Q: What does r2SCAN+rVV10 give for Si substituting for Ni at the coincidence interface of Pnma NiSi(010) with two sheets of graphene (one antisite atom per 1.13 nm², matched at 4:21 surface cells, rotated by 12.6°, graphene strained by 2.4% and 1%) (remark: not checked against measurements; an idealized interface, with no sites tried inside the graphene)?
A: The antisite segregation energy to the free NiSi fracture surface relative to a substitutional site in bulk NiSi (negative if bound) is -2.63 eV.